First-principles data

Task: estimate the PBE result for KCuHfTe<sub>3</sub> (Cmcm, no. 63).
Answer: formation energy -0.76 eV atom⁻¹

Task: estimate the r2SCAN+rVV10 result for Ru<sub>2</sub>Br<sub>3</sub>Cl<sub>12</sub> (P-1, no. 2) (remark: the magnetic order is undecided).
Answer: magnetization M 0.29 μB per atom